Simulation summary

Calculations on Ge2BiSb3Te8 (space group Pm) with r2SCAN+rVV10 yield a ΔHf of -0.12 eV atom⁻¹.

With r2SCAN0, we obtain for Cd1 K2 Si1 (space group Cmcm, #63) a calculated smallest direct gap of 1.561 eV.

With DFT (r2SCAN), we obtain for SrSn2Sb2 (space group R-3m) an a-axis lattice constant of 4.502 Å, a lattice parameter c of 28.03 Å, a ρ_calc of 5.757 g cm⁻³ and a mean nearest-neighbour (NN) spacing of 3.054 Å.

Calculations on Ga3BiTe2 (space group I4/mmm) with DFT (r2SCAN) yield a ΔHf of -0.11 eV atom⁻¹.

With DFT (PBEsol), we obtain for Cu1 P1 Ru1 (space group F-43m, #216) an electronic density of states near the Fermi level (within about 0.2 eV) of 0.491 states/eV per atom, a mean magnitude of the group velocity on the Fermi surface of 6.125 10⁵ m/s, a VRH shear modulus G of 66.27 GPa, a Young's modulus (Voigt–Reuss–Hill average) of 179.9 GPa, an elastic stiffness coefficient c11 of 294.4 GPa and an elastic stiffness coefficient c12 of 168.4 GPa.

Calculations on Cu4 Ti3 (space group I4/mmm, #139) (+0.75% uniaxial strain along [110]) with SOGGA yield a magnetic moment per atom of 0.05 μB/atom.

Calculations on Cs2 H5 In1 (space group P4/mmm, #123) (+2% uniaxial strain along [110], other dimensions held) with hybrid DFT (HSE06) yield an electron effective mass m* of 0.42 m₀.

Calculations on Lu1 Ti1 Zr6 (space group P-6m2, #187) with MACE-MPA-0 (machine-learned potential) yield a V/N of 23.0 Å³ per atom.